According to HSEsol, CuHgInTe2S (P1) (remark: doubtful: it includes the strain energy of another functional's geometry) has a ΔH_mix relative to CuHgInTe3 (Cm) and CuHgInS3 (Cm) of 20.52 meV/atom.